r2SCAN+rVV10 shifted to the HSE06 gap predicts that LaSe2 (P21/c) has a zero-frequency electronic refractive index of 3.27, an ε_∞ of 10.7, an index of refraction n for 589 nm light of 4.01, a Δn (long-wavelength limit) of 0.831, a birefringence Δn at 589 nm of 1.607 and a direct optical absorption onset E_onset at 1 μm⁻¹ of 1.77 eV.
r2SCAN+rVV10 shifted to the HSE06 gap gives PtC10N2H8Cl4 (#2) a zero-frequency electronic refractive index of 1.89, an ε_∞ of 3.58, an index of refraction n for 589 nm light of 1.95, a Δn (long-wavelength limit) of 0.315, a birefringence Δn at 589 nm of 0.355 and an Abbe number of 20.
r2SCAN+U+rVV10 shifted to the HSE06 gap predicts that Rb2MnBr6 (Fm-3m) has a zero-frequency electronic refractive index of 2.36, an ε_∞ of 5.59, an index of refraction n for 589 nm light of 2.08, a direct optical absorption onset E_onset at 1 μm⁻¹ of 1.46 eV, a computed energy difference ΔE (absorption onset minus band gap) of 0.35 eV and a direct optical absorption onset E_onset at 10 μm⁻¹ of 1.64 eV.
r2SCAN+rVV10 shifted to the HSE06 gap gives RbLaGe2Cl8 (#2) a zero-frequency electronic refractive index of 1.84, an ε_∞ of 3.38, an index of refraction n for 589 nm light of 1.89, a Δn (long-wavelength limit) of 0.108, a birefringence Δn at 589 nm of 0.131 and an Abbe number of 23.
r2SCAN+rVV10 shifted to the HSE06 gap gives K2Li2PaSe4 (#12) a zero-frequency electronic refractive index of 2.11, an ε_∞ of 4.45, an index of refraction n for 589 nm light of 2.20, a Δn (long-wavelength limit) of 0.087, a birefringence Δn at 589 nm of 0.105 and a direct optical absorption onset E_onset at 1 μm⁻¹ of 2.64 eV.
r2SCAN shifted to the HSE06 gap predicts that CsAc2(IO6)(O2) (P2/m) has a zero-frequency electronic refractive index of 1.86, an ε_∞ of 3.46, an index of refraction n for 589 nm light of 1.89, a Δn (long-wavelength limit) of 0.025, a birefringence Δn at 589 nm of 0.028 and an Abbe number of 46.
r2SCAN+rVV10 shifted to the HSE06 gap gives Hg3SiS2F6 (P-3m1) a zero-frequency electronic refractive index of 1.95, an ε_∞ of 3.82, an index of refraction n for 589 nm light of 2.01, a Δn (long-wavelength limit) of 0.161, a birefringence Δn at 589 nm of 0.179 and an Abbe number of 25.
r2SCAN shifted to the HSE06 gap predicts that VIrSi (#216) has a zero-frequency electronic refractive index of 4.47, an ε_∞ of 19.9, an index of refraction n for 589 nm light of 7.77, a direct optical absorption onset E_onset at 1 μm⁻¹ of 1.99 eV, a computed energy difference ΔE (absorption onset minus band gap) of 0.84 eV and a direct optical absorption onset E_onset at 10 μm⁻¹ of 2.07 eV.
r2SCAN+U shifted to the HSE06 gap predicts that ZnNi2O4 (Cm) has a zero-frequency electronic refractive index of 2.82, an ε_∞ of 7.93, an index of refraction n for 589 nm light of 3.20, a Δn (long-wavelength limit) of 0.175, a birefringence Δn at 589 nm of 0.425 and a direct optical absorption onset E_onset at 1 μm⁻¹ of 1.59 eV.
r2SCAN+rVV10 shifted to the HSE06 gap predicts that CsAlP2S7 (#5) has a zero-frequency electronic refractive index of 2.18, an ε_∞ of 4.76, an index of refraction n for 589 nm light of 2.27, a Δn (long-wavelength limit) of 0.149, a birefringence Δn at 589 nm of 0.185 and an Abbe number of 19.
r2SCAN+rVV10 shifted to the HSE06 gap gives K3SbTe4 (#217) a zero-frequency electronic refractive index of 2.54, an ε_∞ of 6.44, an index of refraction n for 589 nm light of 3.40, a direct optical absorption onset E_onset at 1 μm⁻¹ of 1.76 eV, a computed energy difference ΔE (absorption onset minus band gap) of 0.74 eV and a direct optical absorption onset E_onset at 10 μm⁻¹ of 2.21 eV.
r2SCAN shifted to the HSE06 gap predicts that Rb2Pb2Ge2O7 (#164) has a zero-frequency electronic refractive index of 1.87, an ε_∞ of 3.50, an index of refraction n for 589 nm light of 1.92, a Δn (long-wavelength limit) of 0.036, a birefringence Δn at 589 nm of 0.049 and an Abbe number of 23.
r2SCAN shifted to the HSE06 gap predicts that HoErAg2Se4 (#35) has a zero-frequency electronic refractive index of 2.75, an ε_∞ of 7.56, an index of refraction n for 589 nm light of 3.05, a Δn (long-wavelength limit) of 0.075, a birefringence Δn at 589 nm of 0.045 and a direct optical absorption onset E_onset at 1 μm⁻¹ of 2.36 eV.
r2SCAN+rVV10 shifted to the HSE06 gap predicts that Cs2PbBr3F (#71) has a zero-frequency electronic refractive index of 1.83, an ε_∞ of 3.36, an index of refraction n for 589 nm light of 1.90, a Δn (long-wavelength limit) of 0.217, a birefringence Δn at 589 nm of 0.292 and an Abbe number of 15.
r2SCAN+U+rVV10 shifted to the HSE06 gap predicts that TlMnInBr6 (#163) has a zero-frequency electronic refractive index of 1.98, an ε_∞ of 3.92, an index of refraction n for 589 nm light of 2.05, a Δn (long-wavelength limit) of 0.001, a birefringence Δn at 589 nm of 0.001 and an Abbe number of 17.
r2SCAN+rVV10 shifted to the HSE06 gap gives Tl2SrInI6 (#146) a zero-frequency electronic refractive index of 2.37, an ε_∞ of 5.62, an index of refraction n for 589 nm light of 2.29, a Δn (long-wavelength limit) of 0.072, a birefringence Δn at 589 nm of 0.102 and a direct optical absorption onset E_onset at 1 μm⁻¹ of 0.75 eV.